RbYMo2O6 (P4/mmm); PBE; energy of formation: -2.14 eV/atom
RbCuTiN2 (P-4m2); PET-OMAD-S (machine-learned potential); energy of formation: -0.65 eV/atom
CuZr (No. 8); revPBE; energy of formation: -0.11 eV/atom
ordered Sn$_{0.25}$Ge$_{1.75}$C (No. 8); r²SCAN (remark: doubtful: it includes the strain energy of another functional's geometry); energy of formation: 0.54 eV/atom